First-principles data

TaMo3Ga2C2 [P3m1], (10-10) surface | r²SCAN | E_ads(O) from r2SCAN -1.87 eV | E_ads(N) from r2SCAN -1.65 eV | r2SCAN-calculated ΔΔE_ads(N − O) 0.224 eV
FeCo3S8 [R-3], (10-11) facet | r²SCAN | E_ads(O) from r2SCAN 1.432 eV | OOH adsorption energy (r2SCAN) 3.35 eV | ΔE(O*) − ΔE(OOH*) computed with r2SCAN -1.92 eV
Cu3Li2KAs2 [R-3m], (11-20) facet, slab: large | r²SCAN | E_ads(O) from r2SCAN -1.14 eV
GaZrGe [Cmcm], (100) facet, slab: large | r²SCAN | E_ads(O) from r2SCAN -3.30 eV
Zr3InN2 [P63/mmc], (10-10) facet, slab: large | r²SCAN | E_ads(O) from r2SCAN -2.283 eV
Zr3SiC2 [P63/mmc], (10-10) facet | r²SCAN | E_ads(O) from r2SCAN -2.158 eV
Ta2CAs [P63/mmc], (0001) facet | r²SCAN | E_ads(O) from r2SCAN -2.189 eV
Mn2Ni [Pnma], (210) surface | r²SCAN | E_ads(O) from r2SCAN -1.447 eV